Calculated properties

crystal, method, remark, result
P-43m Cu3VS4(100) on R-3m KPrO2(10-14), r2SCAN+rVV10, -, W_sep 0.89 J m⁻²; interface dipole 2.16 eV
Lu2WO6(100)/ZnGeP2(100) interface, r2SCAN+rVV10, -, W_sep 0.77 J m⁻²; interface dipole -1.07 eV
CuAu(101) on AlPO4(10−12), r2SCAN+rVV10, this method failed a lab check: a work of adhesion's change between two substrates, W_sep 0.56 J m⁻²; W_adh (upper limit 2 × metal surface energy) 0.56 J m⁻²; Young's contact angle 127 °
Ba2ZrO4(001)/CaPtO3(010) interface, r2SCAN+rVV10, -, W_sep 0.84 J m⁻²; interface dipole 1.39 eV
Ag(001) on α-silicon nitride-structured Si3N4(10−10), r2SCAN+rVV10, this method failed its lab check, W_sep 1.09 J m⁻²; W_adh (upper limit 2 × metal surface energy) 1.09 J m⁻²; Young's contact angle 99 °
PtTe2(0001)/BP(111)B interface, r2SCAN+rVV10, this method failed a lab check: work of separation, W_sep 0.67 J m⁻²
P3121 GeO2(10-11) on Ia-3 In2O3(100), r2SCAN+rVV10, -, W_sep 1.49 J m⁻²; interface dipole -0.31 eV
P63/mmc Sm(0001) on I-42d SiO2(100), r2SCAN+rVV10, this method failed a lab check: work of separation, W_sep 2.02 J m⁻²